DFT results

| formula | symmetry | case | method | result | measured |
|---|---|---|---|---|---|
| ZnCu$_2$Sc | P4/mmm, no. 123 | ordering with P4/mmm symmetry, 33% of pairs unlike | PET-OMAD-S (machine-learned potential) | volume 14 Å³ per atom | - |
| CaIrO3-type MgSiO$_3$ | - | [100] axis strained uniaxially by +2.4% | DFT (LDA) | calculated smallest direct gap 4.725 eV | unstrained MgSiO3 (enstatite, Pbca): band gap 8.8 eV (300 K, normal-incidence specular reflectance) |